Calculated properties

[GW (G0W0 from PBE)] tetragonal Zn2SSe in No. 115, ε_biax = +3% in the (001) plane: computed smallest direct gap = 2.472 eV
[GGA-PBE] cubic NbW3 in No. 221, with the lattice vectors of NbIr3 (remark: doubtful): elastic constant C11 = 37.25 GPa
[revPBE+D3(BJ)] rock-salt CaSe in Fm-3m, at 6 GPa: reciprocal of the direction-averaged inverse hole effective mass = 0.368 mₑ
[MEAM (force field)] cubic NbC, [110] axis strained uniaxially by +2.4%: lowest Γ-point phonon frequency excluding acoustic modes (imaginary reported as negative) = 498.4 cm^-1